First-principles data

* trigonal TaSiC2 (P3m1), substitutional niobium impurity at the tantalum site (Nb_Ta), 1 in 9: DFT (PBE) density of states within about 0.4 eV of the Fermi energy 0.413 states/eV per atom
* orthorhombic Zn3Cd2Se4Te(100) (Imm2), 8.5 Å film: DFT-LDA electron affinity χ 4.29 eV